Calculated properties

We ran ωB97M-V/SMD//B3LYP-D4 on the aqueous cleavage of the Si-N bond of Si(NH2)3-NH2 (a cluster model of silicon nitride) by water (helped by H3PO4) (3 further explicit waters, etchant at 1 mol/L, associative path) (remark: this method missed its lab check) and found that its free energy of the Si–N bond-breaking transition state TS4 relative to the isolated reactants at 25 °C is -38.8 kJ mol⁻¹ and its relative Gibbs energy of the post-reaction complex (25 °C, separated reactants as zero) is -129.2 kJ mol⁻¹.

We ran transition-state theory on rev-vdW-DF2//r2SCAN+rVV10 on the reaction O-H* + Ru(tmm)(CO)3 → O-Ru(CO)3(tmm·H)* (Ru(tmm)(CO)3 = tricarbonyl(trimethylenemethane)ruthenium) at a full inhibitor layer of aniline (bound by aniline + OH* → C6H6N* + H2O; 4.2 per nm²), less one molecule per cell, on a-HfO2 (6.7 OH/nm²) (1.19 nm² cell, gas at 10 Pa) (remark: not checked against measurements; one patch of a glass that a learned potential made; with estimated vibrations) and found that its log k (base 10, k in s⁻¹) for the surface reaction from the adsorbed state at 250 °C is -17.0.

When ullmannite NiSbS (r2SCAN structure) is calculated with HSE06 hybrid DFT, the ⟨v_F⟩ is 4.66 ×10⁵ m/s.

We ran r2SCAN+rVV10//rev-vdW-DF2 on the Al(CH3)3 + NiCl2 → Al(CH3)3Cl + NiCl reaction with all species adsorbed on Al/Ni-terminated NiAl(110) (remark: the same calculation in rev-vdW-DF2 missed its lab check; close to its periodic image, so may depend on the cell's size; a lower path, on which other bonds change too, may exist; only an estimate, as no saddle converged; further bonds break past the saddle) and found that its barrier height from the separately adsorbed reactants is 0.76 eV.

We ran r2SCAN+rVV10 on Pbcn-phase HfO2 with Cd substituting 9.38% of the cations, compensated by O vacancies at 4.69% of O sites (stress-free, one quasi-random Hf29Cd3O61 cell) and found that its unit-cell volume per cation site is 36.69 Å^3.

We ran r2SCAN+rVV10//rev-vdW-DF2 on AlH(CH3)Cl adsorbed at the Al-terminated γ-TiAl(110) surface (remark: the same calculation in rev-vdW-DF2 missed its lab check on binding energies; the slab's lower magnetic state isn't used) and found that its Gibbs free energy change on adsorption (harmonic) at 200 °C and 10 Pa is -0.65 eV, its Gibbs free energy change on adsorption (harmonic) at 300 °C and 10 Pa is -0.38 eV and its Gibbs free energy change on adsorption (harmonic) at 400 °C and 10 Pa is -0.11 eV.

When the gas-phase reaction SnMe3(nBu) → SnMe3 + nBu is calculated with a collision-limit estimate on ωB97M(2)//PBE0-D3(BJ) (remark: not checked against measurements), the upper limit of log10 k∞ (k∞ in s⁻¹) at 200 °C is -11.6, the upper limit of log10 k∞ (k∞ in s⁻¹) at 300 °C is -6.1 and the upper limit of log10 k∞ (k∞ in s⁻¹) at 400 °C is -2.2.

We ran r2SCAN ΔSCF on r2SCAN+rVV10 geometries on an F atom (in F4W; bonded to W, and to Mo of the surface; one of 3 alike) of the adsorbed product of the step WF5* → WF4* + F* (earlier: WF6 dissociates at its bond to F) on bare Mo(110) surface (coverage 0.89 per nm²) (remark: not checked against measurements; the product may have lower forms) and found that its ΔBE(F 1s) vs. F bonded to W in WF6(g) (adsorbate-free surface work function Φ added) is -3.92 eV, its F 1s CLS in the initial-state approximation, relative to F bonded to W in gas-phase WF6, after addition of the adsorbate-free slab's work function is -0.99 eV and its core-hole screening part of the F 1s CLS relative to F bonded to W in an isolated WF6 molecule, with the pre-adsorption surface work function added to the binding energy is -2.93 eV.

When an In atom (neighbours O at 2.10, 2.17, 2.19 and 2.20 Å; H at 1.75 Å; nearest metal Ga at 2.95 Å; 1.75 Å from the defect) at interstitial H (charge -1; as H on metal; nearest metals In at 1.7 Å, Ga at 2.8 Å, Ga at 3.5 Å and Zn at 3.7 Å) in InGaZnO4 in a low-density amorphous state at 4.75 g/cm³ is calculated with r2SCAN meta-GGA (remark: such values missed their lab check, which had only other elements; a learned potential made the glass; usually not the lowest form at this charge), the nuclear quadrupole interaction constant C_Q(¹¹⁵In) is 467 MHz and the EFG asymmetry parameter η is 0.71.

When a pair of neutral Cu and Cd atoms in vacuum (lowest electronic state found, classical scattering by the repulsive part of the potential, by centre-of-mass energy) is calculated with scalar-relativistic PBE0 (remark: not checked against measurements), the cross section for momentum transfer at an energy of 100 eV is 4.37 Å², the cross section for momentum transfer at an energy of 300 eV is 2.74 Å², the cross section for momentum transfer at an energy of 1000 eV is 1.47 Å² and the cross section for momentum transfer at an energy of 3000 eV is 0.795 Å².

When a W-for-Si substitution in 4H-SiC (4H polytype, charge 0, spin 1, on the quasi-cubic site of Si, about C3v symmetry, nucleus: Si with 4 C at 1.87 to 1.91 Å, 3.03 Å from the atom with the most spin, mean of 3 alike) is calculated with r2SCAN on HSE06 geometries (remark: the isotropic part lacks core polarization), the Fermi-contact hyperfine coupling a for silicon-29 is -36.8 MHz and the anisotropic part b of the silicon-29 hyperfine interaction (where A∥ = a + 2b) is -1.48 MHz.

We ran r2SCAN+rVV10 on scandium-doped wurtzite GaN (50% of cation sites) with dopants only in alternate basal planes (stress-free, Ga24Sc24N48 cell, uniform polarization reversal through the layered hexagonal structure) (remark: this method missed its lab check; real films switch at far lower fields) and found that its intrinsic switching field from the maximum slope of the energy path, forward is 14.5 MV/cm and its backward-switching intrinsic E_c, from the steepest gradient of the energy–polarization path is 14.5 MV/cm.

When the reaction Ti(CH3)* → Ti* + CH3* on Si-terminated TiSi(210) (axes b < c < a) is calculated with harmonic transition-state theory on optB88-vdW//rev-vdW-DF2 (remark: the same calculation in rev-vdW-DF2 missed its lab check on barriers), the log10(k_f/s⁻¹) at 200 °C is 2.9, the log10(k_f/s⁻¹) at 300 °C is 4.7, the log10(k_f/s⁻¹) at 400 °C is 6.0 and the log10 of the reverse rate coefficient in s⁻¹ per surface site at 300 °C, for unit coverages of the reacting species is 11.8.

When *CH2C(C)O → *CHC(C)O + *H over Rh(211) is calculated with RPBE//rev-vdW-DF2 (remark: not checked against measurements), the ΔE of reaction with adsorbates at infinite separation is -0.02 eV.

We ran r2SCAN+rVV10 on 3-atom Pt cluster on the W(110) surface (lowest form found, unreacted with the surface) (remark: this method missed its lab check) and found that its energy gain per atom on clustering of isolated adatoms (positive if clustering is favorable) is 0.11 eV, its E_(N−1) + E_1 − E_N (adsorbed clusters and isolated adatom) is 0.25 eV, its E/atom above the bulk metal is -0.88 eV and its binding energy per atom relative to free atoms (positive = bound) is 6.99 eV.

When substitutional P on Ti sites at the (011) twin boundary of C54-TiSi2 (one solute atom per 1.13 nm², with a the shortest axis and c the longest) is calculated with RPBE (remark: not checked against measurements), the min E_seg vs. substitutional solute in bulk TiSi2 (E_seg < 0: segregation favored) is -0.75 eV.